DFT results

We ran PBE on Sn3Si15Ge16Sb2 (R3m, #160) (distant dopant pair) and found that its energy change ΔE on forming the pair from isolated defects is -0.151 eV.